Simulation summary

At the GGA-PBE level, Cu3SiS4 in Pmn21 shows a magnetic moment of 0.00 μ_B/atom.